ωB97M-V//r2SCAN+rVV10 gives the reaction O-H* + (O)2AlEt* → (O)3Al* + C2H6 (later ligand exchange; following O-H* + AlEt3 → O-AlEt2* + C2H6 and then O-H* + O-AlEt2* → (O)2AlEt* + C2H6; the grafted Al is bonded to one Al, two O and one OH of the surface) on α-Al2O3(0001), hydroxylated, 15.3 bridging OH groups/nm² (1.37 nm² cell) (remark: not checked against measurements) a ΔE to the non-interacting products (reaction energy) of 1.81 eV and a reaction energy including product desorption, at the best site found of 1.38 eV.

r2SCAN+rVV10//rev-vdW-DF2 predicts that CH3O(a) → CH3(a) + O(a) on the Co(0001) facet (remark: not checked against measurements) has a ΔE_r (each adsorbed species calculated separately) of -0.38 eV.

r2SCAN+rVV10//rev-vdW-DF2 gives Al(CH3CH(CH2)CH3)(acac)* decomposition to Al(CH3CH(CH2)CH3)* + acac* over IrAl(110) (Al/Ir-terminated) (acac: acetylacetonate) (remark: this method puts whole depositions too far uphill) a ΔE_r (each adsorbed species calculated separately) of 0.95 eV.

RPBE//rev-vdW-DF2 gives the reaction Ti(N(CH3)2)* → Ti* + N(CH3)2* on Si-terminated C49-TiSi2(021) (axes a < c < b) (remark: this method puts whole depositions too far uphill) a ΔE_r (each adsorbed species calculated separately) of 0.68 eV.